DFT results

| formula | symmetry | method | ratio of absorption cross-section to particle volume for a small sphere suspended in water at wavelengths of 400 to 700 nm [μm²/μm³] | ratio of absorption cross-section to particle volume for a small sphere suspended in water at wavelengths of 700 to 1350 nm [μm²/μm³] |
|---|---|---|---|---|
| orthorhombic Sr₂GeSi | Amm2 | r²SCAN | 9.5 | 7.1 |